HfCp(NH) adsorbed on Hf/N-terminated HfN(100) was studied in r²SCAN+rVV10//rev-vdW-DF2 (remark: the same calculation in rev-vdW-DF2 missed its lab check; the program warned about an electronic state), where its ΔEf [Hf(s), CH4(g), NH3(g), H2(g) reference] equals 3.31 eV.